DFT results

When the rupture of the Si–N linkage of Si(NH<sub>2</sub>)(OH)<sub>2</sub>–N(SiH<sub>3</sub>)<sub>2</sub> (a molecular model of silicon nitride) by HF and H<sub>3</sub>O⁺ acting together in water (3 further explicit waters, etchant at 1 mol/L, its parts already together, associative path) is calculated with r2SCAN-D4/SMD//B3LYP-D4 (remark: this method missed its lab check), the Gibbs free energy of the reactant complex relative to the separated reactants at 25 °C is -21.8 kJ mol⁻¹. When solid Hf(C8H13O3)2(OiPr)2 (C8H13O3 has SMILES CC([O-])=CC(=O)OC(C)(C)C) (molecular crystal, space group C2/c, 2 formula units per primitive cell) is calculated with PBE0-D4//rev-vdW-DF2 (remark: the same calculation in rev-vdW-DF2 missed its lab check on differences between like compounds; melting and decomposition are ignored; this method overstates metal-organics' vapor pressures, on average over tenfold), the common logarithm of the equilibrium vapor pressure in Pa at 25 °C is -0.9.